Computed values

1. SnGe7C2 (space group I-4m2), +2% biaxial strain in the (100) plane, other dimensions held: DFT-r2SCAN lowest zone-centre optic mode frequency (negative when imaginary) 45.84 cm^-1
2. A15 V3Sn (space group Pm-3n): PET-OMat-S (machine-learned potential) formation energy from the elements -0.07 eV atom⁻¹; vs measured: formation enthalpy = -66.9 kJ/mol, or -0.173 eV/atom (cubic, 298 K)
3. Fe₇Ga (space group I4/mmm), +1.5% biaxial strain parallel to (110): r²SCAN+rVV10 magnetization M 2.24 μ_B/atom
4. ordered In₀.₅Al₀.₅Sb (space group P3m1), +3% biaxial strain parallel to (112̄0): DFT-r2SCAN E_strain 17.81 meV/atom, mean biaxial stress (tension positive) 2.865 GPa
5. Ge (space group I4/mmm): DFT-r2SCAN calculated band gap 0.00 eV
6. Li5Pd (space group P-62m): DFT-r2SCAN calculated density 2.429 g/cm^3, average distance from each atom to its closest neighbor 2.714 Å, a-axis length 4.949 Å, unit-cell parameter c 4.549 Å, mean bond length between the Li site and its 12 nearest neighbours 2.845 Å
7. InAl₂GaP₄ (space group Pmm2): B1WC mixing energy relative to InGa₃P₄ and InAl₃P₄ in the Pmm2 structure 0.191 meV/atom
8. Hf₄CN₃ (space group Pm3̄m): DFT (LDA) formation energy from the elements -1.94 eV atom⁻¹
9. Sc3AlN4 (space group C2/m), +0.75% biaxial strain in the (001) plane: B3LYP calculated min. direct gap 2.815 eV
10. BeMg₃Te₄ (space group Cm), -0.5% uniaxial deformation along [010]: DFT-PBEsol E_strain 0.103 meV/atom, longitudinal stress in uniaxial tension (+) or compression (−) -0.219 GPa
11. HgZn₃Se₃Te (space group P3m1): DFT-PBEsol V/N 25.2 Å³/atom
12. MgIn₂GeN₄ (space group I4̄): DFT-r2SCAN harmonic mean of the directional hole effective masses 0.401 m_0
13. AcCuSeO₆ (space group P312), lattice fixed to that of AcCuTeO₆: DFT-HSE06 (remark: doubtful: two programs disagree under PBEsol) calculated band gap 2.29 eV
14. Cu₂SiS₃ (space group Cmc2₁), -3% biaxial strain parallel to (001): SevenNet-l3i5 (machine-learned potential) lowest zone-centre optic mode frequency (negative when imaginary) 71.61 cm^-1
15. In2Ga2AsSb3 (space group Pmm2), +2% biaxial strain in the (100) plane, other dimensions held: SG4 lowest zone-centre optic mode frequency (negative when imaginary) 36.72 cm^-1
16. Ca₆ZrS₈ (space group Fm3̄m): DFT-PBEsol lowest zone-centre optic mode frequency (negative when imaginary) 103.7 cm^-1, mean high-frequency relative permittivity 5.413, n_avg (long-wavelength limit, mean over directions) 2.327, ne − no 0.000